First-principles data

Within DFT (r2SCAN), SrLa₂MgIr (space group P4/mmm) is found to have a CIE 1976 lightness of 79, a redness (a*) of -6, a b* value of 7 and a C*ab of 9.
Within DFT (r2SCAN), La₅Pb₃As (space group P6₃/mcm) is found to have a CIE 1976 lightness of 74, a redness (a*) of -1, a b* value of 5 and a C*ab of 5.
TiMnP (space group P6̄2m) was studied in DFT (r2SCAN), where its CIE 1976 lightness equals 78, its redness (a*) equals 1, its b* value equals 3 and its C*ab equals 3.
Ba₂Pd₃PtSb₄ (space group P4̄m2) was studied in DFT (r2SCAN), where its CIE 1976 lightness equals 70, its redness (a*) equals 11, its b* value equals 9 and its C*ab equals 14.
YMgAg₆ (space group C2/m) was studied in DFT (r2SCAN), where its CIE 1976 lightness equals 84, its redness (a*) equals 0.00, its b* value equals 1 and its C*ab equals 1.
YScTa₂Ge₂ (space group P4mm) was studied in DFT (r2SCAN), where its CIE 1976 lightness equals 75, its redness (a*) equals 0.00, its b* value equals 1 and its C*ab equals 1.
BaAu₂SnBi (space group P2₁/m) was studied in r²SCAN+rVV10, where its CIE 1976 lightness equals 76, its redness (a*) equals 2, its b* value equals -2 and its C*ab equals 2.
Sr₂IrSn₆ (space group Amm2) was studied in DFT (r2SCAN), where its CIE 1976 lightness equals 76, its redness (a*) equals 2, its b* value equals 4 and its C*ab equals 5.
YPd6Si4 (space group P-6m2) was studied in DFT (r2SCAN), where its CIE 1976 lightness equals 73, its redness (a*) equals 1, its b* value equals -4 and its C*ab equals 4.
Within DFT (r2SCAN), ordered Ba₀.₅Sr₀.₅Pd₂In (space group P6̄m2) is found to have a CIE 1976 lightness of 76, a redness (a*) of 0.00, a b* value of 9 and a C*ab of 9.
Ba₂EuO₄ (space group I4/mmm) was studied in DFT (r2SCAN), where its CIE 1976 lightness equals 64, its redness (a*) equals -20, its b* value equals 2 and its C*ab equals 21.
SrMg3In2 (space group C2/m) was studied in DFT (r2SCAN), where its CIE 1976 lightness equals 83, its redness (a*) equals 1, its b* value equals -3 and its C*ab equals 4.
La₈Ga₂Sb (space group C2/m) was studied in DFT (r2SCAN), where its CIE 1976 lightness equals 83, its redness (a*) equals -1, its b* value equals 3 and its C*ab equals 3.
ScBe₁₃ (space group Fm3̄c) was studied in DFT (r2SCAN), where its CIE 1976 lightness equals 75, its redness (a*) equals -1, its b* value equals 2 and its C*ab equals 2.
ordered BaAu₂Sn₀.₅Ge₁.₅ (space group P4̄m2) was studied in DFT (r2SCAN), where its CIE 1976 lightness equals 74, its redness (a*) equals 1, its b* value equals 0.00 and its C*ab equals 1.
Within DFT (r2SCAN), Mg₈PtGe₂ (space group C2/m) is found to have a CIE 1976 lightness of 83, a redness (a*) of -1, a b* value of -4 and a C*ab of 4.
Within DFT (r2SCAN), Ca4Ni4Si3 (space group Cmcm) is found to have a CIE 1976 lightness of 76, a redness (a*) of 5, a b* value of 3 and a C*ab of 6.
Sc₆Ni₅Ir (space group Cmmm) was studied in DFT (r2SCAN), where its CIE 1976 lightness equals 65, its redness (a*) equals 9, its b* value equals -2 and its C*ab equals 9.
HfZr₂As₂ (space group P4/mbm) was studied in DFT (r2SCAN), where its CIE 1976 lightness equals 74, its redness (a*) equals 1, its b* value equals 3 and its C*ab equals 3.
Within DFT (r2SCAN), Mg₁₄ZrSn (space group P6̄m2) is found to have a CIE 1976 lightness of 89, a redness (a*) of 2, a b* value of -1 and a C*ab of 2.
HfCo₂Zn (space group Fm3̄m) was studied in DFT (r2SCAN), where its CIE 1976 lightness equals 77, its redness (a*) equals 2, its b* value equals -1 and its C*ab equals 2.
La₂Rh₂Zn₁₅ (space group R3̄m) was studied in DFT (r2SCAN), where its CIE 1976 lightness equals 83, its redness (a*) equals -1, its b* value equals 3 and its C*ab equals 3.
Within DFT (r2SCAN), La₂PdPt₄Sn₃ (space group P4̄m2) is found to have a CIE 1976 lightness of 76, a redness (a*) of -2, a b* value of 9 and a C*ab of 9.
Hf₂MnIr (space group Fm3̄m) was studied in DFT (r2SCAN), where its CIE 1976 lightness equals 77, its redness (a*) equals -2, its b* value equals -2 and its C*ab equals 3.